Calculated properties

Crystal & Case & Theory & Remark & ΔE vs. polar Pca21 film [meV per formula unit] \\
\hline
vacancy-compensated Al-doped Pca2₁ Hf$_{0.5}$Zr$_{0.5}$O$_2$, Al on 6.25% of cation sites and vacancies on 1.56% of O sites & Hf$_{15}$Zr$_{15}$Al$_2$O$_{63}$ SQS supercell, one configuration, matched to the polar phase's (001) plane at +1% biaxial strain, own lowest-energy orientation & GGA-PBEsol & not checked against measurements & -4.7 \\
Er-doped monoclinic Hf$_{0.5}$Zr$_{0.5}$O$_2$ (P21/c) with Er on 6.25% of cation sites and charge-compensating vacancies on 1.56% of O sites & Hf$_{15}$Zr$_{15}$Er$_2$O$_{63}$ SQS supercell, one configuration, matched to the polar phase's (111) plane at +2% biaxial strain, own lowest-energy orientation & HSE06 on r²SCAN+rVV10 geometries & not checked against measurements & 1.8 \\
orthorhombic antipolar ZrO$_2$ (space group No. 61, Pbca) containing gallium on 6.25% of its cation sites and charge-balancing oxygen vacancies on 1.56% of its O sites & Zr$_{30}$Ga$_2$O$_{63}$ SQS supercell, one configuration, matched to the polar phase's (111) plane at +2% biaxial strain, own lowest-energy orientation & DFT-LDA & not checked against measurements & 9.5 \\
polar orthorhombic (Pca21) Hf0.5Zr0.5O2 & clamped to the polar phase's (011) plane at +1% biaxial strain, in its own lowest orientation, one quasi-random Hf16Zr16O64 cell & r²SCAN+rVV10 & not checked against measurements & 0.0 \\